DFT results

KMgBO₃ in P2₁3; r2SCAN meta-GGA; net magnetization: 0.0 μB/atom